Calculated properties

* CuAu5 intermetallic (C2/m, No. 12): DFT (r2SCAN) DOS near E_F (about ±0.2 eV) 0.270 states/eV per atom
* Mo2Al3 (I4/mmm), +2.4% biaxial strain in the (001) plane: DFT (r2SCAN) DOS near E_F (about ±0.2 eV) 0.446 states/eV per atom, E_strain 12.45 meV atom⁻¹, ⟨σ_∥⟩ (tension positive) 5.657 GPa
* Mg3HgAu2 (P4/mmm), on the lattice of Mg3IrAu2: DFT (r2SCAN) DOS near E_F (about ±0.2 eV) 0.238 states/eV per atom
* VB3 (vanadium boride) (R-3m, No. 166): AM05 DOS near E_F (about ±0.2 eV) 0.164 states/eV per atom
* Sr6IrO (strontium iridium oxide) (P-31m, No. 162): r2SCAN+SOC DOS near E_F (about ±0.2 eV) 0.639 states/eV per atom
* ZrPb (I41/amd): DFT-LDA DOS near E_F (about ±0.2 eV) 0.669 states/eV per atom, mean carrier speed at the Fermi energy 3.766 10⁵ m/s
* CuAl8 intermetallic (I4/mmm, No. 139), ε_biax = +2% in the (001) plane, all other strains zero: mTASK DOS near E_F (about ±0.2 eV) 0.282 states/eV per atom
* CrCo3 (I4/mmm), -1% biaxial strain in the (001) plane: DFT (PBEsol) (remark: doubtful) DOS near E_F (about ±0.2 eV) 1.256 states/eV per atom, mean carrier speed at the Fermi energy 2.455 10⁵ m/s, spin polarization around the Fermi energy -19.49 %, largest local magnetic moment (spin contribution) 0.923 μ_B, E_strain 2.641 meV atom⁻¹, ⟨σ_∥⟩ (tension positive) -4.028 GPa
* MoReS4 (molybdenum rhenium sulfide), two-dimensional structure: DFT (r2SCAN) DOS near E_F (about ±0.2 eV) 0.563 states/eV per atom
* Sc3SiS2 (Immm, No. 71), biaxial ε_∥ = -1%, (001) plane: DFT-LDA DOS near E_F (about ±0.2 eV) 0.321 states/eV per atom
* cubic ZrN: DFT (r2SCAN) DOS near E_F (about ±0.2 eV) 0.323 states/eV per atom, mean carrier speed at the Fermi energy 10.48 10⁵ m/s
* AuInSn intermetallic (P4mm, No. 99), P = 4 GPa: PBEsol+D3(BJ)+SOC (remark: doubtful: the k-mesh, or the interpolation on it, may be too coarse) DOS near E_F (about ±0.2 eV) 0.462 states/eV per atom
* La4Ir3Ge (lanthanum iridium germanide) (Pmm2, No. 25): vdW-DF-C09 DOS near E_F (about ±0.2 eV) 0.603 states/eV per atom
* MoTa2Se3Te3 (P3m1, No. 156), keeping the MoPt2Se3Te3 lattice: rev-vdW-DF2 DOS near E_F (about ±0.2 eV) 0.742 states/eV per atom
* Ni2CuAl intermetallic (Pmmn, No. 59), keeping the Ni2CuSn lattice: DFT (PBEsol) DOS near E_F (about ±0.2 eV) 0.479 states/eV per atom
* Cs2LiVI6 (cesium lithium vanadium iodide) (P-3m1, No. 164), +2% axial strain in the [0001] direction: MS0 DOS near E_F (about ±0.2 eV) 0.512 states/eV per atom, spin polarization around the Fermi energy 99.97 %, largest local magnetic moment (spin contribution) 2.027 μ_B